Q: What does HSE06 ΔSCF on r²SCAN+rVV10 geometries give for a surface Mg atom (bonded to 4 O, and to F of the adsorbate; 0.1 Å below the adsorbate-free surface's top heavy atom) beside reacted hexafluorobutadiene (split into C4F5 (on Mg and O) and F (on Mg)) on pristine MgO (100) facet (adsorption density 0.71 nm⁻²) (remark: its lab check passed, but had no case like this; its calibration, in a metal, may not carry over; other products may be lower)?
A: The Mg 2p3/2 BE (vs. E_vac of the adsorbate-free surface, one-point calibration to experiment) is 54.39 eV.

Task: estimate the PBEsol ΔSCF on r²SCAN+rVV10 geometries result for a Mg atom (bonded to 10 C, and to O of the surface) of intact adsorbed MgCp2 on (0001) surface of β-Si₃N₄ with OH and NH coverages of 6.0 and 6.0 nm⁻² (adsorption density 0.67 nm⁻²) (remark: its lab check passed, but had no case like this; the surface is metastable, as it has a lower form; its calibration, in a metal, may not carry over).
Answer: Mg 2p3/2 BE (vs. E_vac of the adsorbate-free surface, one-point calibration to experiment) 56.17 eV

Q: What does HSE06 ΔSCF on r²SCAN+rVV10 geometries give for a Mg atom (bonded to 3 C, and to 3 O of the surface) of intact adsorbed MgCp2 on clean monoclinic HfO₂(1̄11) surface (adsorption density 0.76 nm⁻²) (remark: its lab check passed, but had no case like this; partly dissociated, with a bond stretched by over 18%; its calibration, in a metal, may not carry over)?
A: The Mg 2p3/2 BE (vs. E_vac of the adsorbate-free surface, one-point calibration to experiment) is 55.51 eV.

Task: estimate the r²SCAN ΔSCF on r²SCAN+rVV10 geometries result for a Mg atom (in C5H5Mg; bonded to 5 C, and to 3 Ir of the surface) of reacted MgCp2 (split into C5H5Mg (on Ir) and C5H5 (on Ir)) on clean Ir(111) (adsorption density 0.98 nm⁻²) (remark: its lab check passed, but had no case like this; its calibration, in a metal, may not carry over; other products may be lower).
Answer: EB(Mg 2p3/2) (EF = 0, calibrated to one experimental line) 49.55 eV